Relaxed structures from a DFT study of CH3NC(CH2)N adsorbed on Al/Cu-terminated θ-CuAl2(101)

They can include metastable forms and reference structures, such as a clean host or a free molecule. Learned potentials proposed many of the starting structures, and made any amorphous part.

A slab (Al48C3Cu24H5N2), relaxed in rev-vdW-DF2 with the first 30 atoms held:
82
Lattice="12.0884 0 0 -3.0221 11.6434 0 0 0 22.5" pbc="T T F"
Al 3.979 2.763 6
Al 10.023 2.763 6
Al 0.957 6.644 6
Al 7.001 6.644 6
Al -2.065 10.525 6
Al 3.979 10.525 6
Cu 0 1.254 6.348
Cu 6.044 1.254 6.348
Cu 3.022 5.135 6.348
Cu 9.066 5.135 6.348
Cu 0 9.016 6.348
Cu 6.044 9.016 6.348
Al 0.957 3.626 6.696
Al 7.001 3.626 6.696
Al 3.979 7.507 6.696
Al 10.023 7.507 6.696
Al 0.957 11.388 6.696
Al 7.001 11.388 6.696
Al 2.065 1.235 7.896
Al 8.11 1.235 7.896
Al -0.957 5.116 7.896
Al 5.088 5.116 7.896
Al 2.065 8.997 7.896
Al 8.11 8.997 7.896
Cu 3.022 3.607 8.244
Cu 9.066 3.607 8.244
Cu 0 7.488 8.244
Cu 6.044 7.488 8.244
Cu 3.022 11.369 8.244
Cu 9.066 11.369 8.244
Al 5.05 2.08 8.572
Al 11.12 2.1 8.573
Al 8.07 5.94 8.564
Al 2.068 5.962 8.632
Al -1.028 9.829 8.62
Al 5.07 9.851 8.59
Al 7.013 3.556 9.698
Al 10.038 7.413 9.733
Al 6.989 11.389 9.729
Al 0.97 3.564 9.759
Al 3.987 7.472 9.771
Al 0.953 11.335 9.751
Cu 3.003 2.042 10.141
Cu 9.063 2.061 10.133
Cu -0.01 5.907 10.148
Cu 2.977 9.802 10.104
Cu 6.008 5.929 10.174
Cu 8.959 9.8 10.232
Al 7.014 0.575 10.441
Al 0.94 0.51 10.496
Al 10.105 4.325 10.466
Al 3.964 4.368 10.525
Al 7.02 8.196 10.509
Al 0.882 8.263 10.478
Al 8.123 5.77 11.539
Al 5.03 1.967 11.641
Al -1.03 9.803 11.636
Al 11.082 1.96 11.688
Al 1.996 5.854 11.712
Cu 6.06 4.251 11.948
Al 4.655 10.032 11.888
Cu 3.041 0.424 12.029
Cu 9.055 0.498 12.037
Cu 0.043 4.255 12.04
Cu 9.216 8.076 11.997
Cu 2.877 8.166 11.97
N 6.171 8.931 12.119
Al 1.664 2.482 12.345
Al 7.727 2.554 12.344
Al 4.698 6.453 12.313
Al 1.631 10.271 12.35
Al -1.331 6.268 12.38
Al 7.635 10.328 12.364
C 6.505 8.36 13.333
N 7.648 8.895 13.78
C 5.658 7.322 13.944
H 4.81 7.791 14.476
H 6.203 6.685 14.655
H 8.483 7.502 15.144
C 8.214 8.568 15.083
H 9.127 9.159 15.226
H 7.503 8.804 15.89

A slab (Al48C3Cu24H5N2), relaxed in rev-vdW-DF2 with the first 30 atoms held:
82
Lattice="12.0884 0 0 -3.0221 11.6434 0 0 0 22.5" pbc="T T F"
Al 3.979 2.763 6
Al 10.023 2.763 6
Al 0.957 6.644 6
Al 7.001 6.644 6
Al -2.065 10.525 6
Al 3.979 10.525 6
Cu 0 1.254 6.348
Cu 6.044 1.254 6.348
Cu 3.022 5.135 6.348
Cu 9.066 5.135 6.348
Cu 0 9.016 6.348
Cu 6.044 9.016 6.348
Al 0.957 3.626 6.696
Al 7.001 3.626 6.696
Al 3.979 7.507 6.696
Al 10.023 7.507 6.696
Al 0.957 11.388 6.696
Al 7.001 11.388 6.696
Al 2.065 1.235 7.896
Al 8.11 1.235 7.896
Al -0.957 5.116 7.896
Al 5.088 5.116 7.896
Al 2.065 8.997 7.896
Al 8.11 8.997 7.896
Cu 3.022 3.607 8.244
Cu 9.066 3.607 8.244
Cu 0 7.488 8.244
Cu 6.044 7.488 8.244
Cu 3.022 11.369 8.244
Cu 9.066 11.369 8.244
Al 5.078 2.082 8.569
Al 11.141 2.075 8.627
Al 8.049 5.944 8.619
Al 2.038 5.96 8.576
Al -0.997 9.838 8.577
Al 5.078 9.865 8.576
Al 3.943 7.503 9.671
Al 0.962 11.331 9.686
Al 0.963 3.611 9.758
Al 7.004 3.558 9.845
Al 10.029 7.45 9.755
Al 7.02 11.32 9.759
Cu 9.062 2.022 10.132
Cu -0.017 5.926 10.129
Cu 3.005 9.821 10.127
Cu 9.044 9.8 10.14
Cu 2.987 2.067 10.17
Cu 5.968 5.885 10.197
Al 7.107 0.423 10.464
Al 0.923 0.499 10.522
Al 4.022 4.315 10.535
Al 9.978 4.379 10.48
Al 0.956 8.301 10.474
Al 6.986 8.257 10.493
Al 5.121 1.877 11.498
Al 11.056 1.982 11.719
Al 8.031 5.898 11.654
Al -1.03 9.726 11.65
Al 5.029 9.7 11.687
Cu 3.012 0.374 11.924
Cu 9.116 0.364 12.04
Cu -0.13 4.303 12.004
Al 1.69 6.068 11.99
Cu 9.073 8.175 12.026
Cu 2.959 8.272 12.028
Cu 6.152 4.229 12.224
Al 4.625 6.556 12.153
Al 1.642 2.622 12.274
N 3.295 5.056 12.251
Al 7.707 10.23 12.348
Al 1.655 10.331 12.33
Al 7.776 2.408 12.364
Al -1.391 6.401 12.354
C 3.639 4.247 13.347
N 2.848 3.22 13.655
C 4.912 4.547 13.953
H 5.01 5.604 14.267
H 4.045 1.829 14.752
H 5.253 3.897 14.764
C 3.124 2.427 14.855
H 2.291 1.728 15.017
H 3.218 3.077 15.739

A slab (Al48C3Cu24H5N2), relaxed in rev-vdW-DF2 with the first 30 atoms held:
82
Lattice="12.0884 0 0 -3.0221 11.6434 0 0 0 22.5" pbc="T T F"
Al 3.979 2.763 6
Al 10.023 2.763 6
Al 0.957 6.644 6
Al 7.001 6.644 6
Al -2.065 10.525 6
Al 3.979 10.525 6
Cu 0 1.254 6.348
Cu 6.044 1.254 6.348
Cu 3.022 5.135 6.348
Cu 9.066 5.135 6.348
Cu 0 9.016 6.348
Cu 6.044 9.016 6.348
Al 0.957 3.626 6.696
Al 7.001 3.626 6.696
Al 3.979 7.507 6.696
Al 10.023 7.507 6.696
Al 0.957 11.388 6.696
Al 7.001 11.388 6.696
Al 2.065 1.235 7.896
Al 8.11 1.235 7.896
Al -0.957 5.116 7.896
Al 5.088 5.116 7.896
Al 2.065 8.997 7.896
Al 8.11 8.997 7.896
Cu 3.022 3.607 8.244
Cu 9.066 3.607 8.244
Cu 0 7.488 8.244
Cu 6.044 7.488 8.244
Cu 3.022 11.369 8.244
Cu 9.066 11.369 8.244
Al 5.059 2.078 8.581
Al 11.094 2.082 8.599
Al 2.043 5.976 8.588
Al 8.097 5.974 8.586
Al -0.978 9.827 8.603
Al 5.093 9.846 8.578
Al 6.945 3.592 9.698
Al 10.031 7.443 9.745
Al 3.984 7.467 9.736
Al 0.933 11.329 9.742
Al 0.978 3.57 9.762
Al 7.015 11.332 9.787
Cu -0.014 5.925 10.134
Cu 6.029 5.942 10.136
Cu 3.024 9.814 10.116
Cu 9.052 9.791 10.149
Cu 3.041 2.047 10.164
Cu 8.994 2.047 10.164
Al 0.95 0.476 10.482
Al 10.007 4.407 10.51
Al 3.949 4.466 10.47
Al 7.065 8.222 10.474
Al 0.951 8.305 10.514
Al 7.067 0.462 10.595
Al 11.12 2.043 11.569
Al 5.109 9.669 11.613
Al 2.002 5.948 11.673
Al 8.042 5.87 11.73
Al -0.959 9.733 11.684
Cu 2.919 0.397 12.023
Al 4.837 2.208 11.953
Cu 0.047 4.326 12.027
Cu 5.976 4.384 12.022
Cu 9.113 8.149 12.032
Cu 3.013 8.295 12.044
Cu 9.197 0.384 12.073
Al 7.975 3.032 12.209
N 6.088 0.771 12.284
Al -1.287 6.436 12.338
Al 4.664 6.495 12.332
Al 1.984 10.706 12.266
Al 1.669 2.526 12.36
Al 7.755 10.212 12.366
N 8.039 1.537 13.448
C 6.774 0.919 13.538
H 9.688 2.276 14.525
H 5.201 0.075 14.696
C 6.207 0.499 14.695
C 8.737 1.76 14.726
H 8.966 0.801 15.217
H 8.133 2.38 15.411
H 6.705 0.585 15.657

A slab (Al48C3Cu24H5N2), relaxed in rev-vdW-DF2 with the first 30 atoms held:
82
Lattice="12.0884 0 0 -3.0221 11.6434 0 0 0 22.5" pbc="T T F"
Al 3.979 2.763 6
Al 10.023 2.763 6
Al 0.957 6.644 6
Al 7.001 6.644 6
Al -2.065 10.525 6
Al 3.979 10.525 6
Cu 0 1.254 6.348
Cu 6.044 1.254 6.348
Cu 3.022 5.135 6.348
Cu 9.066 5.135 6.348
Cu 0 9.016 6.348
Cu 6.044 9.016 6.348
Al 0.957 3.626 6.696
Al 7.001 3.626 6.696
Al 3.979 7.507 6.696
Al 10.023 7.507 6.696
Al 0.957 11.388 6.696
Al 7.001 11.388 6.696
Al 2.065 1.235 7.896
Al 8.11 1.235 7.896
Al -0.957 5.116 7.896
Al 5.088 5.116 7.896
Al 2.065 8.997 7.896
Al 8.11 8.997 7.896
Cu 3.022 3.607 8.244
Cu 9.066 3.607 8.244
Cu 0 7.488 8.244
Cu 6.044 7.488 8.244
Cu 3.022 11.369 8.244
Cu 9.066 11.369 8.244
Al 5.044 2.067 8.615
Al 11.122 2.083 8.585
Al 2.049 5.976 8.581
Al 8.074 5.958 8.573
Al -0.994 9.832 8.583
Al 5.098 9.842 8.624
Al 0.957 3.595 9.742
Al 10.018 7.456 9.701
Al 7.016 3.573 9.753
Al 3.993 7.437 9.759
Al 0.949 11.308 9.807
Al 7.024 11.354 9.771
Cu 9.054 2.045 10.126
Cu -0.018 5.949 10.14
Cu 6.019 5.911 10.141
Cu 3.008 9.773 10.1
Cu 2.975 2.016 10.185
Cu 9.053 9.848 10.221
Al 1.002 0.498 10.437
Al 6.92 0.523 10.466
Al 3.974 4.385 10.482
Al 10.024 4.427 10.464
Al 6.987 8.222 10.477
Al 0.945 8.278 10.561
Al 8.046 5.835 11.636
Al 5.019 2.047 11.695
Al 2.01 5.858 11.656
Al -1.019 9.742 11.713
Al 4.955 9.73 11.706
Cu 8.927 0.412 11.948
Al 10.853 2.153 11.888
Cu -0.017 4.344 12.021
Cu 6.053 4.305 12.034
Cu 3.038 8.136 12.026
Cu 9.043 8.126 11.954
Cu 3.2 0.449 12.175
N 0.318 1.055 12.256
Al 1.68 2.617 12.285
Al -1.359 6.431 12.324
Al 4.677 6.369 12.35
Al 7.544 10.194 12.294
Al 1.909 10.337 12.304
Al 7.692 2.526 12.352
C 0.473 0.082 13.216
N -1.312 11.124 13.296
C 8.42 11.237 13.96
H 10.66 0.323 14.192
H 0.073 10.158 14.544
C -0.987 10.444 14.571
H -1.579 9.527 14.725
H 8.624 10.553 14.787
H -1.143 11.128 15.419

A slab (Al48C3Cu24H5N2), relaxed in rev-vdW-DF2 with the first 30 atoms held:
82
Lattice="12.0884 0 0 -3.0221 11.6434 0 0 0 22.5" pbc="T T F"
Al 3.979 2.763 6
Al 10.023 2.763 6
Al 0.957 6.644 6
Al 7.001 6.644 6
Al -2.065 10.525 6
Al 3.979 10.525 6
Cu 0 1.254 6.348
Cu 6.044 1.254 6.348
Cu 3.022 5.135 6.348
Cu 9.066 5.135 6.348
Cu 0 9.016 6.348
Cu 6.044 9.016 6.348
Al 0.957 3.626 6.696
Al 7.001 3.626 6.696
Al 3.979 7.507 6.696
Al 10.023 7.507 6.696
Al 0.957 11.388 6.696
Al 7.001 11.388 6.696
Al 2.065 1.235 7.896
Al 8.11 1.235 7.896
Al -0.957 5.116 7.896
Al 5.088 5.116 7.896
Al 2.065 8.997 7.896
Al 8.11 8.997 7.896
Cu 3.022 3.607 8.244
Cu 9.066 3.607 8.244
Cu 0 7.488 8.244
Cu 6.044 7.488 8.244
Cu 3.022 11.369 8.244
Cu 9.066 11.369 8.244
Al 5.062 2.093 8.577
Al 11.124 2.091 8.589
Al 2.04 5.945 8.603
Al 8.075 5.945 8.562
Al -1.005 9.844 8.613
Al 5.068 9.851 8.592
Al 0.968 3.558 9.75
Al 7.004 3.585 9.711
Al 3.942 7.443 9.743
Al 10.053 7.409 9.686
Al 6.961 11.368 9.735
Al 0.97 11.333 9.754
Cu 3.011 2.045 10.128
Cu 9.056 2.079 10.116
Cu 3.013 9.801 10.135
Cu -0.003 5.906 10.158
Cu 6.02 5.949 10.165
Cu 8.985 9.822 10.216
Al 6.96 0.63 10.436
Al 0.953 0.528 10.507
Al 10.097 4.335 10.476
Al 3.963 4.425 10.531
Al 0.94 8.245 10.491
Al 7.067 8.234 10.551
Al 8.13 5.799 11.572
Al -0.971 9.816 11.612
Al 5.015 2.045 11.681
Al 11.074 1.971 11.723
Al 2.069 5.861 11.708
Al 4.784 10.059 11.831
Cu 9.27 8.092 11.921
Cu 3.069 0.446 12.026
Cu 9.012 0.532 11.99
Cu 0.053 4.258 12.038
Cu 6.046 4.346 11.984
Cu 2.924 8.159 12.025
N 5.989 8.623 12.148
Al 1.751 2.561 12.336
Al 7.719 2.617 12.329
Al 7.922 10.691 12.331
Al -1.312 6.288 12.386
Al 5.029 6.818 12.4
Al 1.679 10.296 12.354
C 6.585 8.462 13.401
N 6.199 7.32 13.933
C 7.486 9.506 13.959
H 8.282 9.071 14.582
H 6.895 10.18 14.613
H 7.745 6.651 15.208
C 6.658 6.84 15.223
H 6.148 5.896 15.451
H 6.441 7.568 16.02
